compound & system & method & remark & mean reaction energy (from zero up to this coverage) [eV] \\
\hline
4H-SiC(000-1), with one H on each top C atom, after adsorbing 4.1 H per nm² & reaction H(g) → H(surface), 0.98 nm² cell & HSE06//r²SCAN+rVV10 & r2SCAN+rVV10 missed its lab check on metals; a rebuilt layer, which a real surface needn't reach; on the hexagonally stacked one of this polytype's two terraces & -1.89 \\
F-for-OH exchanged Si(111) (7.8 per nm²) starting from one OH on every top Si & reaction OH(surface) + 1/2 F2(g) → F(surface) + 1/2 O2(g) + 1/2 H2(g), 1.15 nm² cell & r²SCAN+rVV10 & this method missed its lab check on metals & -0.63 \\